With hybrid DFT (HSE06), we obtain for tetragonal ZnNiO2 in No. 141 a largest site-resolved magnetic moment of 1.69 Bohr magnetons, a magnetic polarization J of 0.00 T and a magnetic energy difference ΔE = E_other − E_FM (lowest-energy other order) of -74 meV per magnetic atom.
Calculations on rhombohedral CaVN2 in No. 166 with DFT-PBEsol (remark: the magnetic order is undecided) yield a largest site-resolved magnetic moment of 0.48 Bohr magnetons, a magnetic polarization J of 0.00 T, an absolute spin polarisation at the Fermi level of 0.00 % and a magnetic energy difference ΔE = E_other − E_FM (lowest-energy other order) of -3 meV per magnetic atom.
With DFT (r2SCAN), we obtain for monoclinic Nd2AlMoO6 in No. 14 (remark: 4f moments left out) a largest site-resolved magnetic moment of 1.60 Bohr magnetons, a magnetic polarization J of 0.00 T and a magnetic energy difference ΔE = E_other − E_FM (lowest-energy other order) of -7 meV per magnetic atom.
With r2SCAN+U, we obtain for Al2VO4 in Pbcm a largest site-resolved magnetic moment of 2.10 Bohr magnetons, a magnetic polarization J of 0.00 T and a magnetic energy difference ΔE = E_other − E_FM (lowest-energy other order) of -256.1 meV per magnetic atom.
Calculations on triclinic Cu3GeO5 in No. 2 with hybrid DFT (HSE06) yield a largest site-resolved magnetic moment of 0.73 Bohr magnetons, a magnetic polarization J of 0.00 T and a magnetic energy difference ΔE = E_other − E_FM (lowest-energy other order) of -31 meV per magnetic atom.
With DFT (r2SCAN), we obtain for trigonal Nb2V4O9 in No. 158 a largest site-resolved magnetic moment of 1.85 Bohr magnetons, a magnetic polarization J of 0.00 T and a magnetic energy difference ΔE = E_other − E_FM (lowest-energy other order) of -234 meV per magnetic atom.
Calculations on trigonal Tl3Mg2OsO9 in No. 165 with hybrid DFT (HSE06) (remark: the magnetic order is undecided) yield a largest site-resolved magnetic moment of 1.40 Bohr magnetons and a magnetic polarization J of 0.00 T.
With DFT (r2SCAN), we obtain for tetragonal Y2Fe3CoSi4 in No. 115 (remark: the magnetic order is undecided) a largest site-resolved magnetic moment of 2.57 Bohr magnetons, a magnetic polarization J of 0.35 T, an absolute spin polarisation at the Fermi level of 4 % and a magnetic energy difference ΔE = E_other − E_FM (lowest-energy other order) of 3 meV per magnetic atom.
Calculations on orthorhombic TiIr2O6 in No. 65 with DFT (r2SCAN) (remark: the magnetic order is undecided) yield a largest site-resolved magnetic moment of 0.14 Bohr magnetons, a magnetic polarization J of 0.06 T, an absolute spin polarisation at the Fermi level of 6 % and a magnetic energy difference ΔE = E_other − E_FM (lowest-energy other order) of 1 meV per magnetic atom.
With r2SCAN+rVV10, we obtain for Cu4CrSe5 in P2/m (remark: the magnetic order is undecided) a largest site-resolved magnetic moment of 2.95 Bohr magnetons, a magnetic polarization J of 0.17 T, an absolute spin polarisation at the Fermi level of 9 % and a magnetic energy difference ΔE = E_other − E_FM (lowest-energy other order) of 0.0 meV per magnetic atom.
With DFT (r2SCAN), we obtain for rhombohedral TlRuO3 in No. 148 a largest site-resolved magnetic moment of 1.35 Bohr magnetons, a magnetic polarization J of 0.00 T and a magnetic energy difference ΔE = E_other − E_FM (lowest-energy other order) of -253 meV per magnetic atom.
Calculations on tetragonal Ca2NiRh5B2 in No. 127 with DFT-PBEsol yield a largest site-resolved magnetic moment of 0.63 Bohr magnetons, a magnetic polarization J of 0.09 T, an absolute spin polarisation at the Fermi level of 39 % and a magnetic energy difference ΔE = E_other − E_FM (lowest-energy other order) of 8 meV per magnetic atom.